First-principles data

monoclinic Al12Sr in C2/m, no. 12, Ga replacing Al (Ga_Al) (site 3 of 3), 1 out of 24; r2SCAN; substitution energy E_sub: -0.04 eV
tetragonal CuInSn in P4/nmm, no. 129, (100) slab, 11.2-Å-thick slab; r2SCAN+D3(BJ); E_vac − EF: 4.35 eV
Ge2SbSe3 in P-1; vdW-DF-cx; electronic density of states near the Fermi level (within about 0.4 eV): 0.238 states/eV per atom
Sc3Sb2S in P-3m1, neutral Sb vacancy, 24-atom cell, from the pure elements; mBEEF (remark: doubtful: it includes the strain energy of another functional's geometry); E_f: 2.84 eV